First-principles data

Crystal	Case	Functional	Remark	Result
unsupported (100) nanosheet comprising 6 cationic layers of antipolar Pbca-HfO2	top and bottom surfaces each with 4 H2O added per 26 Å², Miller indices of the 10.0 × 5.2 × 5.0 Å cell	r2SCAN+rVV10	not checked against measurements	average bond length in cation layer 1 from the surface (averaged over both surfaces) 2.121 Å; average bond length in cation layer 2 from the surface (averaged over both surfaces) 2.133 Å; average bond length in cation layer 3 from the surface (averaged over both surfaces) 2.132 Å
a free-standing (010) film of 4 cation layers cut from polar orthorhombic (Pca21) ZrO2	polar axis c, bare	r2SCAN+rVV10	not checked against measurements	average bond length in cation layer 1 from the surface (averaged over both surfaces) 2.088 Å; average bond length in cation layer 2 from the surface (averaged over both surfaces) 2.150 Å